Calculated properties

According to r²SCAN+rVV10, bis(ethylcyclopentadienyl)ruthenium adsorbed on a full inhibitor layer of butanethiol (bound by BuSH + OH* → C4H9S* + H2O; 5.7 per nm²), less one molecule per cell, on wurtzite CoO(0001) with 5.7 bridging OH per nm² (a model of cobalt's native oxide) (1.40 nm² cell) has a closest approach of the molecule's Ru to any inhibitor H atom of 3.17 Å, a height of the precursor Ru atom above the topmost heavy atom of the undisturbed layer of 2.6 Å and a Bader net charge of the adsorbate of 0.01 e.
At the harmonic transition-state theory on r²SCAN+rVV10//rev-vdW-DF2 level, the elementary step Ti(NH2)(HI)I3* → Ti(NH2)I3* + HI* on TiN(100) with mixed N/Ti termination (remark: the same calculation in rev-vdW-DF2 missed its lab check on barriers; a pose with a barely broken bond is lower; the path may rise further; only an estimate, as no saddle converged) shows a 200 °C forward rate constant, log10(k/s⁻¹) of 12.1, a 300 °C forward rate constant, log10(k/s⁻¹) of 12.2 and a 400 °C forward rate constant, log10(k/s⁻¹) of 12.2.